Simulation summary

At the SevenNet-0 (machine-learned potential) level, MgZr4Rh5 (space group P4/mmm) (remark: doubtful: it relaxed to a cell whose proportions differ from the given one's by over 8%) shows a Hill shear modulus of 26.60 GPa, an E_VRH of 74.79 GPa, a C11 of 142.5 GPa, a C12 of 115.5 GPa, a C13 of 131.1 GPa and a C33 of 184.5 GPa.
According to PET-OMat-S (machine-learned potential), U4Sb4Bi3As (space group I-42m, tetragonal) has a Hill shear modulus of 31.76 GPa, an E_VRH of 82.73 GPa, a highest Gamma-point phonon wavenumber of the calculated cell of 148.4 cm-1, a mixing energy relative to USbBi and USbAs in the P4/nmm structure of 14.53 meV atom⁻¹, a VRH Poisson's ratio of 0.302 and a polycrystalline longitudinal sound velocity of 3.229 km/s.
At the PBEsol level, CaHgO2 (space group C2/m) shows a Hill shear modulus of 18.37 GPa, an E_VRH of 50.96 GPa, a VRH Poisson's ratio of 0.387, a polycrystalline longitudinal sound velocity of 3.865 km/s, a polycrystalline shear wave velocity of 1.661 km/s and a Debye characteristic temperature from elastic data of 217.3 K.
According to PET-OMat-S+D3(BJ) (machine-learned potential), vacancy-ordered double perovskite rubidium hexachlorotitanate (space group Fm-3m, cubic) has a Hill shear modulus of 7.42 GPa, an E_VRH of 19.18 GPa, a C11 of 21.95 GPa, a C12 of 12.18 GPa, a C44 of 9.81 GPa and a VRH Poisson's ratio of 0.293.